Calculated properties

LAK gives tetragonal ordered In0.5Al0.5S (I4/mcm, No. 140) (remark: doubtful: it includes the strain energy of another functional's geometry) a ΔH_f of -1.09 eV per atom.
HSE06 hybrid DFT gives rhombohedral SrCaC2O6 (R-3, No. 148) a ΔH_f of -2.37 eV per atom.
HSE06 hybrid DFT gives tetragonal InGa3P2Sb2 (P-4m2, No. 115) (remark: doubtful: it includes the strain energy of another functional's geometry) a ΔH_f of -0.26 eV per atom.
DFT (PBEsol) predicts that tetragonal LaLu2In3 (P4/mmm, No. 123) has a ΔH_f of -0.48 eV per atom.